Computed values

DFT (r2SCAN) gives the $\mathrm{Hg_{Cd}}$ defect in rock salt cadmium selenide (substitution level 1/16) (remark: doubtful) a ΔE$_{sub}$ of 1.09 eV.
r2SCAN+rVV10 gives the $\mathrm{Ni_{Zn}}$ defect in zinc metagermanate ilmenite (substitution level 1/8) a ΔE$_{sub}$ of 0.96 eV.
BEEF-vdW gives the $\mathrm{P_{O}}$ defect (5-fold site) in Ca$_5$Ir$_3$O$_{12}$ (No. 189) (substitution level 1/24) (remark: doubtful: it includes the strain energy of another functional's geometry) a ΔE$_{sub}$ of 5.52 eV.
DFT-PBEsol predicts that F substituting for O (site 1 of 3) in GeGa2O4 (Ama2) (1 in 24) has a ΔE$_{sub}$ of 1.16 eV.
MACE-MPA-0 (machine-learned potential) predicts that magnesium at the aluminum position in tetragonal InGaAl2N4 (I-42m, #121) (on 1 of 8 sublattice sites) has a ΔE$_{sub}$ of 2.05 eV.
r2SCAN+D3(BJ)-ATM gives the $\mathrm{Sc_{Nb}}$ defect in A15 Nb$_3$Au (substitution level 1/24) a ΔE$_{sub}$ of -0.48 eV.
DFT-PBEsol gives the $\mathrm{Mn_{W}}$ defect in inverse trirutile WV$_2$O$_6$ (substitution level 1/4) (remark: doubtful: the cell isn't fully relaxed) a ΔE$_{sub}$ of 0.74 eV.
DFT (LDA) predicts that the $\mathrm{Bi_{Pb}}$ defect (site 1 of 2) in Pb$_2$ZrNbO$_6$ (No. 160) (substitution level 1/8) (remark: doubtful: it includes the strain energy of another functional's geometry) has a ΔE$_{sub}$ of 1.61 eV.
DFT-PBEsol predicts that W substituting for Sc in Heusler ScCu2Ga (Fm-3m) (1 in 8) has a ΔE$_{sub}$ of 2.63 eV.
SevenNet-0 (machine-learned potential) predicts that Ge substituting for Al (next to 8 Al, 2 Nb and 2 Ta) in TaNbMoAl9 (Fmm2) (1 in 27) has a ΔE$_{sub}$ of 0.13 eV.
DFT-PBEsol predicts that the $\mathrm{Ge_{Al}}$ defect (site 1 of 2) in MgZr$_{12}$Al$_3$ (No. 123) (substitution level 1/6) has a ΔE$_{sub}$ of -0.39 eV.
MS0 gives the $\mathrm{O_{N}}$ defect (next to 2 In, 2 Sc and 2 Y) in YSc$_4$In$_3$N$_8$ (No. 12) (substitution level 1/16) (remark: doubtful: it includes the strain energy of another functional's geometry) a ΔE$_{sub}$ of -2.45 eV.